r2SCAN+rVV10 predicts that tetragonal BaTaO2F3 [#129] has a K0 of 84 GPa.
r2SCAN+U predicts that cubic perovskite RbVF3 has a ΔHf of -3.07 eV atom⁻¹.
PBEsol+DMFT at 600 K with a fixed double counting predicts that Sc2VH6 [Immm] (double counting: fixed, kelvin: 600) has a magnetic-ion contribution to the states at the poorer edge of the DMFT gap (0 if there is no gap or a wide band sets it) of 0.0 %.
r2SCAN predicts that rhombohedral CoMnSe2 [#160] has a ρ of 4.92 g/cm3 and a ΔE vs. competing phases of 18 meV per atom.